Calculations on a (001) slab of reidite (ZrSiO₄) (space group I4₁/a) (5.2 Å film) with MACE-MPA-0+D3(BJ) (machine-learned potential) yield a γ_surf of 1.18 J/m².

With PBE, we obtain for the FeSi-type RuSi(001) surface (7.0 Å film) a γ_surf of 2.24 J/m².